DFT results

Cu migration by the interstitial mechanism in BAs (zinc-blende, charge +1) was studied in HSE (remark: this method missed its lab check), where its migration barrier in all three dimensions equals 1.19 eV.
Within r²SCAN, In(Hf)-Ba(Hf) in m-hafnium(IV) oxide (remark: the host may rearrange around Ba_Hf–In_Hf(-1)) is found to have a charge-state transition level (3-/-) referenced to the VBM of 1.27 eV.
The (110) surface of Ba3P4 [Fdd2] (ending in P over Ba) was studied in r2SCAN+rVV10, where its surface relaxation Δz of the outer P atoms (relative to the slab center, outward positive) equals -0.04 Å.
Within r²SCAN, the neutral V(Ge) defect in orthorhombic Ti2GeSi3 [Pmmn] (Ge-rich) (remark: ends as Si on Ge's site beside a vacancy of Si) is found to have a formation energy of 0.33 eV.
monoclinic W2Sr3O9 (10-2) [C2/c] (outermost layer O, subsurface O and O, from the bulk band edges) was studied in HSE, where its VBM depth below vacuum equals 7.79 eV.
Within r2SCAN with HSE06 band edges, the Al(Si) defect in trigonal Ge3SiO8 [P3221] (in the growth that favours it most) (remark: further charges may be stable) is found to have an energy of formation for net charge 0 with the electron chemical potential at the VBM of 1.95 eV and an energy of formation for net charge -1 with the electron chemical potential at the VBM of 4.19 eV.
stannite-type copper manganese tin selenide (110) (outermost layer MnSnSe2, subsurface Cu2Se2, from the bulk band edges) was studied in HSE, where its E_vac − E_CBM equals 4.63 eV.
The (010) surface of β-SnSe [Cmcm] (ending in Sn over Se) was studied in r2SCAN+rVV10, where its surface relaxation Δz of the outer Sn atoms (relative to the slab center, outward positive) equals -0.02 Å.
The S(O) defect in alpha-aluminum(III) oxide [R-3c] was studied in r2SCAN with HSE06 band edges (remark: further charges may be stable), where its ZPL position for electron capture by a center of charge +1 equals 6.09 eV, its E_rel (e⁻ capture at q = +1) equals 1.13 eV, its mean phonon energy E_ph for capture of an electron by the +1 charge state equals 81 meV, its lower bound on the electron–phonon coupling strength (Huang–Rhys S) for electron capture at defect charge +1 equals 14.1, its classical barrier height E_b for radiationless electron capture at defect charge +1 equals 5.42 eV and its vertical emission energy for radiative electron capture by the +1 state equals 4.96 eV.
Within r2SCAN with HSE06 band edges, interstitial As in BeGeAs2 [I-42d] (in the growth that favours it most) is found to have a defect formation enthalpy with the Fermi energy at midgap of 3.86 eV.
The Al(Si) defect in hexagonal silicon diphosphate (SiP2O7) [P63/m] was studied in r2SCAN with HSE06 band edges (remark: further charges may be stable), where its unpaired electron number in the q = 0 state equals 1 and its unpaired electron number in the q = -1 state equals 0.00.
H interstitial migration in cubic zinc monosulfide (ZnS) [F-43m] (zinc-blende, singly negative) was studied in HSE, where its energy barrier for three-dimensional migration equals 1.09 eV.
Within r²SCAN, the (100) surface of monoclinic Cr3Se4 [C2/m] (ending in Cr over Se) is found to have an azimuthally averaged tensile surface stress of 0.2 N/m.
The Mn(Li) defect in monoclinic ReBa2LiN4 [P21/m] was studied in r2SCAN with HSE06 band edges (remark: further charges may be stable), where its PL FWHM (300 K, electron capture, initial charge +2) equals 0.53 eV.
A dilute Si solute in cubic Al3Hf3N [Fd-3m] was studied in r²SCAN (remark: it replaces Al), where its heat of solution ΔH_sol at the solubility limit equals 0.98 eV and its solute misfit volume equals -3.2 Å³ per solute atom.
The neutral V(Ca) defect in magnetoplumbite-type calcium hexaluminate (Ca-rich) was studied in r²SCAN, where its formation energy before relaxation equals 10.90 eV.
tetragonal CuZr4P (001) [P4/mcc] (outermost layer a half-occupied layer of CuP, subsurface 4 Zr) was studied in r²SCAN, where its surface relaxation Δz of the outer Cu atoms (relative to the slab center, outward positive) equals 0.01 Å and its surface relaxation Δz of the outer P atoms (relative to the slab center, outward positive) equals -0.32 Å.
Within r2SCAN with HSE06 band edges, the V(Zn) defect in cubic Zn3MgSe4 [P-43m] is found to have an unpaired electron number in the q = -1 state of 1 and an unpaired electron number in the q = -2 state of 0.00.
A random alloy of InDyO3 [Ia-3] was studied in r²SCAN, where its alloy mixing energy E_mix equals 34.5 meV per atom, its interaction parameter of mixing Ω_mix equals 0.345 eV per shared site, its crystal density equals 7.71 g/cc and its deviation from Vegard's law, (V − V_Vegard)/V_Vegard equals 0.3 %.
The O(i) defect in orthorhombic ZnMg3O4 [Cmmm] (in the growth that favours it most) was studied in r2SCAN with HSE06 band edges, where its defect formation enthalpy with the Fermi energy at midgap equals 3.56 eV.
Within r²SCAN, a (100)-oriented surface of cubic copper ditelluride (CuTe2) [Pa-3] (outermost layer Te, subsurface Cu) is found to have a surface relaxation Δz of the outer Te atoms (relative to the slab center, outward positive) of 0.06 Å.
The O(i) defect in rhombohedral Ba7ZrB6O18 [R-3] (in the growth that favours it most) was studied in r2SCAN with HSE06 band edges, where its energy of formation for net charge +1 with the electron chemical potential at the VBM equals 1.28 eV, its energy of formation for net charge 0 with the electron chemical potential at the VBM equals 2.09 eV, its energy of formation for net charge -1 with the electron chemical potential at the VBM equals 4.73 eV and its energy of formation for net charge -2 with the electron chemical potential at the VBM equals 7.48 eV.
Within r²SCAN, the (001) surface of Sr3OsO6 [P-1] (ending in half a plane of O over Sr) is found to have a mean specific surface energy of 0.97 J m-2 and a mean surface stress (f_xx + f_yy)/2 (tension positive) of 0.6 N/m.
Within r2SCAN with HSE06 band edges, the V(F) defect in orthorhombic potassium calcium trifluoride (KCaF3) [Pnma] (site 4c at 0.47 0.25 0.58, in the growth that favours it most) is found to have a defect formation enthalpy with the Fermi energy at midgap of -1.37 eV.